Calculated properties

With binary-encounter-Bethe (BEB) theory on Hartree-Fock orbitals with an ωB97M-V threshold, we obtain for gaseous CHClBrI (name: bromochloroiodomethane) (remark: not checked against measurements) a k_ion (Maxwellian electrons, kBT = 2 eV) of 4.7e-16 m³/s, a k_ion (Maxwellian electrons, kBT = 3 eV) of 3.8e-15 m³/s, a k_ion (Maxwellian electrons, kBT = 5 eV) of 2.3e-14 m³/s and a k_ion (Maxwellian electrons, kBT = 10 eV) of 1.1e-13 m³/s.

Calculations on the gas-phase dissociation ZnEtCl⁺ → ZnEt + Cl⁺ with ωB97M-V//ωB97X-D3(BJ) (remark: not checked against measurements) yield a dissociation energy at 0 K of 8.12 eV.

Calculations on gaseous Ga2(C2H4S2)2(Me)2 in the saturated vapor over solid Ga2(C2H4S2)2(Me)2 (C2H4S2 has SMILES [S-]CC[S-]) (molecular crystal, space group P-1, 1 formula unit per primitive cell) with PBE0-D4//rev-vdW-DF2 (remark: the same calculation in rev-vdW-DF2 missed its lab check on differences between like compounds; melting and decomposition are ignored; this method overstates metal-organics' vapor pressures, on average over tenfold; a free molecule has an imaginary mode) yield a mol. frac. at temp. where VP is 1 Torr of 0.91.

With ωB97M-V without VV10//ωB97X-D3(BJ), we obtain for gaseous Mo(CO)4(PF3) (name: tetracarbonyl(trifluorophosphine)molybdenum) (remark: not checked against measurements) an isotropic static electronic polarizability of 19.8 Å³.

With r²SCAN+rVV10, we obtain for layered hexagonal (held flat) AlN with Sc on 27.1% of the cation sites (clamped to the wurtzite phase's (0001) plane at 0% biaxial strain, one quasi-random Al35Sc13N48 cell) (remark: not checked against measurements) a total energy difference with respect to the wurtzite-phase film of 273.6 meV per formula unit.

With DFT (r2SCAN), we obtain for an In atom (bonded to 6 O at 2.12 to 2.29 Å) in amorphous In-Ga oxide (In:Ga = 1:2) (defect-free, quenched sample 2) (remark: such values missed their lab check, which had only other elements; a learned potential made the glass) a ¹¹⁵In quadrupole coupling C_Q (eQV_zz/h) of 197 MHz and a ηQ of 0.85.

Calculations on the etch step (*NH)2(*O)SiF + HF(g) + HF(g) → (*NH)(*O)SiF2···*NH2 + HF(g) (HF adding across the Si-N back bond, with a second HF as the proton's relay; NH in place of two of the site's O neighbours) on α-cristobalite SiO2(101) with 4.9 single silanols per nm² (1.63 nm² cell) with HSE06-D3(BJ)//r²SCAN+rVV10 (remark: not checked against measurements) yield a ΔEco-ads of the two molecules prior to reaction (negative means binding) of -0.98 eV, a reaction energy from the separated reactants to the separated products of -0.28 eV, a ΔE_rxn (separated reactants → separated products, most favourable site found) of -0.43 eV and an energy of the adsorbed product state with respect to the separated reactants of -0.89 eV.

Calculations on the gas-phase reaction ZnHCl → ZnH + Cl with a collision-limit estimate on r²SCAN-D4//PBE0-D3(BJ) (remark: not checked against measurements) yield a log10 of the upper-bound first-order rate constant (s⁻¹) in the high-pressure limit at 200 °C of -33.5, a log10 of the upper-bound first-order rate constant (s⁻¹) in the high-pressure limit at 300 °C of -24.8 and a log10 of the upper-bound first-order rate constant (s⁻¹) in the high-pressure limit at 400 °C of -18.7.

Calculations on the gas-phase abstraction pathway from AlH(CH3)2 + Cl to AlH(CH2)(CH3) + HCl with ωB97X-D3(BJ) yield a r(C–H) of the reacting bond in the first reactant of 1.11 Å, a C–H Mayer bond order in the first reactant (reacting bond) of 0.93, an atomic charge of Al in the first reactant from Hirshfeld population analysis of 0.55 e and a q_Hirshfeld(C) at the reaction site in the first reactant of -0.32 e.

With DD-PBE0 on HSE06 geometries, we obtain for a carbon interstitial (C_i) in sapphire (aluminum oxide) (charge +3, spin 1/2, about C1 symmetry, nucleus: O with 4 Al at 1.85 to 2.01 Å, 2.49 Å from the atom with the most spin) (remark: a lower, rearranged state exists) a ¹⁷O A_iso of -15.3 MHz, an anisotropic part b of the ¹⁷O hyperfine interaction (A∥ = a_iso + 2b) of -5.81 MHz, a ¹⁷O nuclear quadrupole coupling e²Qq/h of 2.40 MHz and a Voronoi spin population of the atom of 0.033 electrons.

With transition-state theory on rev-vdW-DF2//r²SCAN+rVV10, we obtain for the reaction HfI4 → HfI3* + I* at a full inhibitor layer of butanal (bound by butanal → C4H7O* + ½ H2; 4.0 per nm²) on bare W(110) surface (1.48 nm² surface unit cell, gas-phase pressure of 10 Pa) (remark: not checked against measurements; from a constrained structure, not a true saddle; the inhibitors move aside, over an unknown barrier; with estimated vibrations) a log10 of the surface reaction rate constant relative to the adsorbed state, k in s⁻¹, T = 250 °C of -6.9.

With transition-state theory on ωB97M(2)//PBE0-D3(BJ) with Lindemann falloff, we obtain for the gas-phase reaction Hf(N(CH3)2)3Cp → Hf(CH3NCH2)(N(CH3)2)Cp + HN(CH3)2 (remark: the same calculation in ωB97M-V missed its lab check on main-group rates; the saddle lies below the separated products) a log10(k_max / s⁻¹) at 300 °C in 100 Pa N2, with k_max an upper bound on the rate constant of -1.3.